Simulation summary

PBEsol predicts that HfPdSi in Pnma has a polycrystalline shear modulus in the Voigt-Reuss-Hill approximation of 102.0 GPa, a Hill Young's modulus E$_H$ of 258.7 GPa, a polycrystalline Poisson's ratio ν (Hill average) of 0.268, a polycrystalline P-wave velocity of 5.406 km s⁻¹, an aggregate shear-wave velocity V$_S$ of 3.044 km s⁻¹ and a Debye temperature from elastic wave velocities of 402.3 K.
r²SCAN+rVV10 gives MoNi$_2$Al in P4/mmm (remark: doubtful: it includes the strain energy of another functional's geometry) a heat of formation of -0.31 eV per atom.
OFR2 predicts that ZrCu$_2$Ga$_2$ in I4/mmm has a near-Fermi-level density of states (DOS, window half-width ≈ 0.2 eV) of 0.413 states/eV per atom.
SevenNet-l3i5 (machine-learned potential) predicts that orthorhombic Mg₂ZnCdTi₂O₈ in Imm2 (remark: without LO-TO splitting) has a highest optical phonon frequency at Γ of 694 1/cm.
r2SCAN gives Ba$_3$Ta$_2$O$_8$ in R-3m (remark: without LO-TO splitting) a highest optical phonon frequency at Γ of 879 1/cm.
LDA predicts that Nb$_5$Ru in P4/mmm (uniaxially strained by +0.8% along [100]) has a near-Fermi-level density of states (DOS, window half-width ≈ 0.2 eV) of 0.799 states/eV per atom.
WC gives LiTaOsSi in F-43m a computed lowest direct bandgap of 1.706 eV.
r2SCAN predicts that MgIn$_2$SnAs$_4$ in I-42m (under 1 GPa pressure) (remark: without LO-TO splitting) has a highest optical phonon frequency at Γ of 299 1/cm.
PBEsol gives CsScO$_2$ in R-3m a mean long-wavelength refractive index of 2.150 and a refractive index difference n$_e$ − n$_o$ of -0.095.
r²SCAN+D3(BJ) gives BiAsSe in C2/m (under 2 GPa pressure) a V/N of 26.3 Å^3/atom.
HSE06 gives PtCuAgSb in F-43m a heat of formation of -0.14 eV per atom.
PBEsol predicts that BaPdIn$_2$ in Cmcm has a V/N of 27.2 Å^3/atom.
SevenNet-0 (machine-learned potential) predicts that CsKAs$_2$O$_4$ in C2 has a heat of formation of -1.50 eV per atom.
r2SCAN predicts that Sn$_2$O$_3$ in P2$_1$/c (biaxially strained by -1.5% in the (001) plane) has a maximum first-shell bond length around tin of 2.232 angstrom and a strain component in the direction normal to (001) of 1.176 %.
r2SCAN predicts that In$_3$GaAlAs$_2$Sb$_3$ in Cm has a V/N of 29.8 Å^3/atom.
mBEEF gives Pt2NiAl3 in R3m a near-Fermi-level density of states (DOS, window half-width ≈ 0.2 eV) of 0.462 states/eV per atom.